DFT results

| crystal | space group | theory | remark | calculated height of the onset of absorption above the band gap [eV] | birefringence at 589 nm | refractive index at 589 nm |
|---|---|---|---|---|---|---|
| hexagonal Dy9S8F11 | P63/mmc | an independent-particle absorption spectrum (r2SCAN+rVV10, shifted to HSE06's gap) | 4f levels left out | 0.02 | 0.005 | 2.28 |
| monoclinic sodium lanthanum technetium oxide (Na2LaTcO6) | P21 | an independent-particle absorption spectrum (r2SCAN, shifted to HSE06's gap) | - | 0.11 | 0.262 | 2.48 |
| orthorhombic dysprosium tungsten nitride (DyWN3) | Pna21 | an independent-particle absorption spectrum (r2SCAN, shifted to G0W0's gap) | 4f levels left out | 0.20 | 0.485 | 3.99 |
| tetragonal gallium nitride (GaN3) | I4/mcm | an independent-particle absorption spectrum (r2SCAN, shifted to HSE06's gap) | - | 0.72 | 0.091 | 2.75 |